crystal, symmetry, case, functional, result
stannite Cu2CdSiTe4, I-42m, -, DFT-r2SCAN, lattice thermal conductivity along c at 300 K by the Boltzmann equation in r2SCAN 4.12 W/(m K)
Ag2MgGeO4, Pc, temperature: 300, DFT-r2SCAN, lattice thermal conductivity along c at 300 K by the Boltzmann equation in r2SCAN 0.75 W/(m K)
TiSi2O6, C2, temperature: 300, DFT-r2SCAN, lattice thermal conductivity along c at 300 K by the Boltzmann equation in r2SCAN 3.49 W/(m K)
ordered ZnTe0.5S0.5, I-42d, temperature: 300, r2SCAN+rVV10, lattice thermal conductivity along c at 300 K by the Boltzmann equation in r2SCAN 13.92 W/(m K)
InAsO3, Pnma, temperature: 300, DFT-r2SCAN, lattice thermal conductivity along c at 300 K by the Boltzmann equation in r2SCAN 8.58 W/(m K)
ordered Mg0.5Zn0.5O, Pna21, temperature: 300, DFT-r2SCAN, lattice thermal conductivity along c at 300 K by the Boltzmann equation in r2SCAN 27.02 W/(m K); rise in the lattice thermal conductivity in r2SCAN at 300 K with one isotope of each element 5.52 %
BaMg2S3, C2/m, "temperature: 300, grain: 20", DFT-r2SCAN, lattice thermal conductivity along c at 300 K by the Boltzmann equation in r2SCAN 1.69 W/(m K)
Ca5Ga2As6, Pbam, "temperature: 300, grain: 30", r2SCAN+rVV10, lattice thermal conductivity along c at 300 K by the Boltzmann equation in r2SCAN 4.11 W/(m K)